At the DFT (r2SCAN) level, the cubic Ca₁₉Ag₈N₇(311) surface [Fm-3m, #225] (2 Ca (out of Ca₇Ag) termination above Ag, N, Ca₅Ag (out of Ca₇Ag) and 2 N and, on the other side, 2 Ca (out of Ca₇Ag) termination above Ag, N, N, Ca₅Ag (out of Ca₇Ag) and 2 N) shows a surface energy γ̄ (mean of top and bottom surfaces) of 0.80 J/m^2 and a directionally averaged mean tensile surface stress f of -0.1 N/m.
At the DFT (r2SCAN) level, the tetragonal La₂RuPd₃Ge₄(001) surface [P-4m2, #115] (half a plane of La termination above Ge and, on the other side, half a plane of La termination above Pd) shows a surface energy γ̄ (mean of top and bottom surfaces) of 1.43 J/m^2 and a directionally averaged mean tensile surface stress f of 0.3 N/m.
According to DFT (r2SCAN), the (100) surface of Bi2Cu2O2TeS [P4mm] (ending in BiCuOTe over BiCuOS and, on the other side, ending in BiCuOS over BiCuOTe) has a surface energy γ̄ (mean of top and bottom surfaces) of 0.46 J/m^2 and a directionally averaged mean tensile surface stress f of -0.1 N/m.
At the DFT (r2SCAN) level, the monoclinic Sr₂ZnRuO₆(001) surface [C2/m, #12] (Zn termination above O and, on the other side, O termination above Sr) shows a surface energy γ̄ (mean of top and bottom surfaces) of 1.10 J/m^2 and a directionally averaged mean tensile surface stress f of -0.3 N/m.
At the DFT (r2SCAN) level, the A15 Ti₃Sb(110) surface (Sb termination above Ti and, on the other side, Ti termination above Ti and Ti) shows a surface energy γ̄ (mean of top and bottom surfaces) of 1.62 J/m^2 and a directionally averaged mean tensile surface stress f of 2.1 N/m.
At the r2SCAN+rVV10 level, the tetragonal BaSr₂SnO(001) surface [P4/mmm, #123] (Sr₂O termination above BaSn and, on the other side, BaSn termination above Sr₂O) shows a surface energy γ̄ (mean of top and bottom surfaces) of 0.83 J/m^2 and a directionally averaged mean tensile surface stress f of 1.0 N/m.
According to DFT (r2SCAN), the (001) surface of SrAu2Ga2 [P4/nmm] (ending in half a plane of Sr over Ga and, on the other side, ending in half a plane of Sr over Au) has a surface energy γ̄ (mean of top and bottom surfaces) of 0.98 J/m^2 and a directionally averaged mean tensile surface stress f of -0.3 N/m.
According to DFT (r2SCAN), the (101) surface of Mn3Co4Al [I4/mmm] (ending in half a plane of Co over Al and, on the other side, ending in half a plane of Co over Mn, Co and Mn) has a surface energy γ̄ (mean of top and bottom surfaces) of 2.64 J/m^2 and a directionally averaged mean tensile surface stress f of -0.6 N/m.
According to DFT (r2SCAN), the triclinic La₄Co₃MnO₁₂(100) surface [P-1, #2] (half a plane of O termination above O and O and, on the other side, half a plane of O termination above 2 O) has a surface energy γ̄ (mean of top and bottom surfaces) of 1.52 J/m^2 and a directionally averaged mean tensile surface stress f of 0.8 N/m.
At the DFT (r2SCAN) level, the tetragonal VPd₆In(101) surface [P4/mmm, #123] (half a plane of Pd termination above PdIn and, on the other side, half a plane of Pd termination above Pd and VPd) shows a surface energy γ̄ (mean of top and bottom surfaces) of 1.81 J/m^2 and a directionally averaged mean tensile surface stress f of 1.6 N/m.
At the r2SCAN+rVV10 level, the rhombohedral HgIn₄As₄Se(10-11) surface [R3m, #160] (Se termination above In and, on the other side, In termination above As and Hg) shows a surface energy γ̄ (mean of top and bottom surfaces) of 0.78 J/m^2 and a directionally averaged mean tensile surface stress f of 0.3 N/m.
According to DFT (r2SCAN), the (001) surface of SrCaPd2Sn4 [Amm2] (ending in Ca over 2 Sn and, on the other side, ending in Sr over 2 Sn) has a surface energy γ̄ (mean of top and bottom surfaces) of 0.58 J/m^2 and a directionally averaged mean tensile surface stress f of 0.5 N/m.